Calculated properties

Within r2SCAN, Ba3BO3As (P63/mmc, #194) (at 300 K) is found to have a median free path (heat carriers) of 20 nm, a median speed (heat carriers) of 2.1 km/s and a median lifetime (heat carriers) of 9.8 ps.

Cs3MnBr5 (I4/mcm) was studied in r²SCAN+U+rVV10, where its mean phonon frequency (Cs) equals 54 cm-1, its mean phonon frequency (Mn) equals 174 cm-1 and its mean phonon frequency (Br) equals 81 cm-1.

Holes in Zr3SnO8 (I-42m) was studied in HSE06+SOC, where its highest power factor over relaxation time (300 K) equals 25 ×10¹⁰ W/(m K² s), its highest power factor over relaxation time (600 K) equals 46 ×10¹⁰ W/(m K² s) and its highest power factor over relaxation time (900 K) equals 51 ×10¹⁰ W/(m K² s).

Within r2SCAN, tetragonal lanthanum vanadate (I41/amd, #141) is found to have a band edge's slope at 300 K (valence edge at a fixed lattice) of 0.41 meV/K, a band edge's zero point shift (valence edge at a fixed lattice) of 241 meV and a band edge's shift at 300 K (valence edge at a fixed lattice) of 316 meV.

Within HSE06+SOC, p-type carriers in HgAg2GeS4 (I-42m, #121) is found to have a Seebeck coefficient at 900 K (doping 1e+18 per cm³) of 760 μV/K, a Seebeck coefficient at 900 K (doping 1e+19 per cm³) of 570 μV/K, a Seebeck coefficient at 900 K (doping 1e+20 per cm³) of 373 μV/K and a Seebeck coefficient at 900 K (doping 1e+21 per cm³) of 188 μV/K.

Within r2SCAN, Sr3InN3 (P63/m) is found to have a strongest infrared line of 289 cm-1, a strongest infrared line's intensity of 2723 km/mol, a total infrared intensity of 5990 km/mol and a highest polar longitudinal frequency of 569 cm-1.

SnSrSi3O9 (P-6c2, #188) (at 600 K) was studied in r2SCAN, where its median free path (heat carriers) equals 16 nm, its median speed (heat carriers) equals 3.3 km/s and its median lifetime (heat carriers) equals 4.2 ps.

Within r2SCAN, Al6MgO10 (Cm, #8) is found to have a strongest Raman line of 363 cm-1, a strongest Raman line percent of area of 5, a strongest Raman line efficiency of 1.5 ×10⁻⁹ per cm per sr, a total Raman efficiency of 29 ×10⁻⁹ per cm per sr and a mean electronic permittivity of 2.95.

Within r²SCAN+SOC, electrons as charge carriers in Ni7Ca3B2 (R-3m, #166) (remark: The undoped crystal's own electrons and holes change the coefficient by 10 μV/K or more up to 10²¹ per cm³ at 300 K, up to 10²¹ at 600 K and up to 10²¹ at 900 K, and the second set's often at heavier doping and lower temperature too. Those values hang on the overlap, and on giving electrons and holes the same relaxation time. r2SCAN can close a real gap. HSE06 gives these bands no gap) is found to have a Seebeck coefficient at 600 K (doping 1e+18 per cm³) of -24 μV/K, a Seebeck coefficient at 600 K (doping 1e+19 per cm³) of -24 μV/K, a Seebeck coefficient at 600 K (doping 1e+20 per cm³) of -26 μV/K and a Seebeck coefficient at 600 K (doping 1e+21 per cm³) of -32 μV/K.

Within r²SCAN+SOC, p-type carriers in Ca2Ge3O8 (C2/m, #12) is found to have a Seebeck coefficient at 600 K (doping 1e+18 per cm³) of 827 μV/K, a Seebeck coefficient at 600 K (doping 1e+19 per cm³) of 628 μV/K, a Seebeck coefficient at 600 K (doping 1e+20 per cm³) of 430 μV/K and a Seebeck coefficient at 600 K (doping 1e+21 per cm³) of 230 μV/K.

Within r²SCAN+rVV10 and r²SCAN, AlGa2Sb3 (I-4m2, #119) is found to have a largest shear thickness coupling k2 of 0.5 %, a largest clamped film e31f of 0.17 C/m² and a largest harvesting figure of 0.2 GPa.

Within PBEsol+SOC, Sc4SbS2 (Cmcm, #63) is found to have a phonon energy below which half of the resistivity at 77 K lies of 9.8 meV.

Within r²SCAN+SOC, electrons as charge carriers in C4H12F2Ga2N2O8P2 (P-1, #2) is found to have a Seebeck coefficient at 600 K (doping 1e+18 per cm³) of -544 μV/K, a Seebeck coefficient at 600 K (doping 1e+19 per cm³) of -348 μV/K, a Seebeck coefficient at 600 K (doping 1e+20 per cm³) of -164 μV/K and a Seebeck coefficient at 600 K (doping 1e+21 per cm³) of -41 μV/K.

Sn4Cu4Pr3 (Immm, #71) was studied in r2SCAN, where its plasma energy equals 3.0 eV, its root mean square Fermi speed equals 0.60 ×10⁶ m/s, its states of both spins at Fermi level equals 0.20 per eV per atom, its electron phonon coupling lambda equals 0.19, its transport electron phonon coupling equals 0.19 and its phonon energy below which half of the transport coupling lies equals 12 meV.

Within r²SCAN+SOC, Sc3BiS6 (P21/m, #11) is found to have a undoped Seebeck coefficient with scattering by density of states (900 K) of 577 μV/K.

Within r2SCAN, Ga2Se2S (Cc, #9) (at 300 K) is found to have a frequency below which heat is carried in 100 nm grains (50%) of 51 cm-1 and a frequency below which heat is carried in 100 nm grains (90%) of 96 cm-1.

Pd3Cs2Se4 (Fmmm, #69) was studied in r²SCAN+rVV10, where its formation energy equals -0.86 eV/atom.

Within r²SCAN+SOC, holes in MgNi2H3 (Cmce) (remark: The undoped crystal's own electrons and holes change the coefficient by 10 μV/K or more up to 10²⁰ per cm³ at 300 K, up to 10²¹ at 600 K and up to 10²¹ at 900 K, and the second set's often at heavier doping and lower temperature too. Those values hang on the overlap, and on giving electrons and holes the same relaxation time. r2SCAN can close a real gap) is found to have a Seebeck coefficient at 900 K (doping 1e+18 per cm³) of 2 μV/K, a Seebeck coefficient at 900 K (doping 1e+19 per cm³) of 2 μV/K, a Seebeck coefficient at 900 K (doping 1e+20 per cm³) of 2 μV/K and a Seebeck coefficient at 900 K (doping 1e+21 per cm³) of 0 μV/K.

Within r²SCAN+rVV10, alpha-hafnium nitride bromide (at 300 K) is found to have a median speed (heat carriers along the worst direction) of 1.2 km/s and a median lifetime (heat carriers along the worst direction) of 58 ps.

P-type carriers in bismuth niobate (Cmc21, #36) was studied in r²SCAN+SOC, where its Seebeck coefficient at 600 K (doping 1e+18 per cm³) equals 780 μV/K, its Seebeck coefficient at 600 K (doping 1e+19 per cm³) equals 582 μV/K, its Seebeck coefficient at 600 K (doping 1e+20 per cm³) equals 385 μV/K and its Seebeck coefficient at 600 K (doping 1e+21 per cm³) equals 201 μV/K.

Within r²SCAN+rVV10, BiSiTe3 (R-3, #148) (remark: without LO-TO splitting) is found to have a highest zone-center phonon of 495 cm-1.

ordered Mg0.5Zn0.5Se (Pmc21, #26) was studied in r²SCAN and r²SCAN+rVV10, where its refractive indices for light polarised (along a) equals 2.281, its refractive indices for light polarised (along b) equals 2.251 and its refractive indices for light polarised (along c) equals 2.283.

Within HSE06+SOC, electrons as charge carriers in As2Te2S (P-1, #2) is found to have a Seebeck coefficient at 300 K (doping 1e+18 per cm³) of -471 μV/K, a Seebeck coefficient at 300 K (doping 1e+19 per cm³) of -279 μV/K, a Seebeck coefficient at 300 K (doping 1e+20 per cm³) of -125 μV/K and a Seebeck coefficient at 300 K (doping 1e+21 per cm³) of -22 μV/K.

Be4Na10Si4O17 (P-43m, #215) was studied in r2SCAN (remark: signs depend on the cell's orientation), where its Pockels coefficient (r41) equals 0.39 pm/V.

NiW2B2 (Immm, #71) was studied in PBEsol+SOC, where its resistivity at 300 K equals 39.0 μΩ cm.

Within r²SCAN and r²SCAN+rVV10, ZnSb2 (P21/c) is found to have a highest polar longitudinal frequency of 222 cm-1.

Within HSE06+SOC, electrons as charge carriers in SnAu2CaS4 (I222, #23) is found to have a Seebeck coefficient at 900 K (doping 1e+18 per cm³) of -538 μV/K, a Seebeck coefficient at 900 K (doping 1e+19 per cm³) of -342 μV/K, a Seebeck coefficient at 900 K (doping 1e+20 per cm³) of -159 μV/K and a Seebeck coefficient at 900 K (doping 1e+21 per cm³) of -49 μV/K.

Within r2SCAN, NiZr3O (Cmcm, #63) is found to have a mean on site force constant (Zr) of 158 N/m, a mean on site force constant (Ni) of 84 N/m and a mean on site force constant (O) of 140 N/m.

Sc2Cu2Ba4O9 (Fmmm, #69) was studied in r2SCAN, where its rms displacement along one axis at 0 K (Ba) equals 0.037 Å, its rms displacement along one axis at 0 K (Cu) equals 0.042 Å, its rms displacement along one axis at 0 K (Sc) equals 0.041 Å and its rms displacement along one axis at 0 K (O) equals 0.064 Å.

Within r²SCAN+U, AlNiS2 (I212121, #24) (remark: without LO-TO splitting) is found to have a highest zone-center phonon of 443 cm-1.

2H-TaSe2 (P63/mmc) was studied in r²SCAN+rVV10, where its vibrational free energy (50 K) equals 30 meV/atom, its vibrational free energy (100 K) equals 26 meV/atom, its vibrational free energy (200 K) equals 6 meV/atom, its vibrational free energy (298 K) equals -24 meV/atom and its vibrational free energy (1000 K) equals -401 meV/atom.

Within r²SCAN+rVV10, TbTlSe2 (R-3m, #166) (at 300 K) is found to have a lattice thermal conductivity of 1.6 W/(m K), an isotopically pure lattice thermal conductivity of 1.6 W/(m K), a lattice thermal conductivity in 100 nm grains of 1.2 W/(m K), a lattice thermal diffusivity of 1.1 mm²/s, an isochoric heat capacity of 1.41 MJ/(m³ K) and a heat capacity weighted anharmonic linewidth percent of frequency of 2.5.